Calculated properties

Q: What does r2SCAN meta-GGA give for Cu substituting for Si at the Σ11 (113)[1-10] symmetric tilt grain boundary in fluorite CoSi2 (substituting on the most open Si site, one solute atom per 0.94 nm²) (remark: not checked against measurements)?
A: The solute segregation energy, referenced to a substitutional site in bulk CoSi2 (negative values favour segregation) is -0.95 eV.